Simulation summary

oxygen vacancy in amorphous gallium–zinc oxide (Ga:Zn atomic ratio 1:5) (Fermi energy at E_C, chemical potential set by ½O2) was studied in r²SCAN (remark: a learned potential made the glass; not checked against measurements), where its inter-sample standard deviation of the lowest formation energy plus the long-range migration barrier, charge state +2 equals 0.32 eV. Within HISS, an O vacancy in amorphous In-Ga-Zn oxide (In:Ga:Zn = 1:3:6) (Fermi level at the conduction band minimum, against ½O2) (remark: a learned potential made the glass; not checked against measurements) is found to have an inter-sample standard deviation of the lowest formation energy plus the long-range migration barrier, charge state +2 of 0.41 eV. interstitial hydrogen in amorphous Ga2O3 (Fermi energy at E_C, chemical potential set by ½H2) was studied in r²SCAN (remark: a learned potential made the glass; the activation energy is too high, to judge by measurements), where its inter-sample standard deviation of the lowest formation energy plus the long-range migration barrier, charge state +1 equals 0.08 eV. low-density amorphous InGaZnO4 (mass density 4.75 g/cm³) containing an H_i defect (Fermi energy at E_C, chemical potential set by ½H2) was studied in HSE06 (relaxed in HSE06) (remark: a learned potential made the glass; the activation energy is too high, to judge by measurements), where its inter-sample standard deviation of the lowest formation energy plus the long-range migration barrier, charge state +1 equals 0.10 eV. Within HSE06 (relaxed in HSE06), oxygen vacancy in amorphous In–Ga–Zn–O (In:Ga:Zn = 3:1:1) (Fermi energy at E_C, chemical potential set by ½O2) (remark: a learned potential made the glass; not checked against measurements) is found to have an inter-sample standard deviation of the lowest formation energy plus the long-range migration barrier, charge state +2 of 0.27 eV. Within HISS, a-Ga-Zn-O (Ga:Zn = 1:2) containing an H_i defect (Fermi energy at E_C, chemical potential set by ½H2) (remark: a learned potential made the glass; the activation energy is too high, to judge by measurements) is found to have an inter-sample standard deviation of the lowest formation energy plus the long-range migration barrier, charge state +1 of 0.13 eV. an O vacancy in amorphous In-Zn oxide (In:Zn = 1:2) (Fermi level at the conduction band minimum, against ½O2) was studied in DD-PBE0 (remark: a learned potential made the glass; not checked against measurements), where its inter-sample standard deviation of the lowest formation energy plus the long-range migration barrier, charge state +2 equals 0.32 eV. Within HSE06 (relaxed in HSE06), an O vacancy in amorphous Ga-Zn oxide (Ga:Zn = 5:1) (Fermi level at the conduction band minimum, against ½O2) (remark: a learned potential made the glass; not checked against measurements) is found to have an inter-sample standard deviation of the lowest formation energy plus the long-range migration barrier, charge state +2 of 0.22 eV. a-In-Ga-Zn-O (In:Ga:Zn = 4:1:1) containing an H_i defect (Fermi energy at E_C, chemical potential set by ½H2) was studied in HISS (remark: a learned potential made the glass; the activation energy is too high, to judge by measurements), where its inter-sample standard deviation of the lowest formation energy plus the long-range migration barrier, charge state +1 equals 0.07 eV. Within HSE, a-In-Ga-Zn-O (In:Ga:Zn = 5:1:3) containing an H_i defect (Fermi energy at E_C, chemical potential set by ½H2) (remark: a learned potential made the glass; the activation energy is too high, to judge by measurements) is found to have an inter-sample standard deviation of the lowest formation energy plus the long-range migration barrier, charge state +1 of 0.04 eV. Within HSE06 (relaxed in HSE06), an O vacancy in amorphous In-Ga-Zn oxide (In:Ga:Zn = 1:2:1) (Fermi level at the conduction band minimum, against ½O2) (remark: a learned potential made the glass; not checked against measurements) is found to have an inter-sample standard deviation of the lowest formation energy plus the long-range migration barrier, charge state +2 of 0.32 eV. interstitial H in amorphous In-Zn oxide (In:Zn = 1:3) (Fermi level at the conduction band minimum, against ½H2) was studied in HSE (remark: a learned potential made the glass; the activation energy is too high, to judge by measurements), where its inter-sample standard deviation of the lowest formation energy plus the long-range migration barrier, charge state +1 equals 0.12 eV. a-In-Zn-O (In:Zn = 1:1) containing an H_i defect (Fermi energy at E_C, chemical potential set by ½H2) was studied in HISS (remark: a learned potential made the glass; the activation energy is too high, to judge by measurements), where its inter-sample standard deviation of the lowest formation energy plus the long-range migration barrier, charge state +1 equals 0.13 eV. Within HSE, an O vacancy in amorphous In-Ga-Zn oxide (In:Ga:Zn = 4:2:3) (Fermi level at the conduction band minimum, against ½O2) (remark: a learned potential made the glass; not checked against measurements) is found to have an inter-sample standard deviation of the lowest formation energy plus the long-range migration barrier, charge state +2 of 0.19 eV. Within HISS, V_O in a-In2O3 (Fermi energy at E_C, chemical potential set by ½O2) (remark: a learned potential made the glass; not checked against measurements) is found to have an inter-sample standard deviation of the lowest formation energy plus the long-range migration barrier, charge state +2 of 0.33 eV. Within HSE06 (relaxed in HSE06), a-In-Ga-Zn-O (In:Ga:Zn = 10:1:1) containing an H_i defect (Fermi energy at E_C, chemical potential set by ½H2) (remark: a learned potential made the glass; the activation energy is too high, to judge by measurements) is found to have an inter-sample standard deviation of the lowest formation energy plus the long-range migration barrier, charge state +1 of 0.11 eV.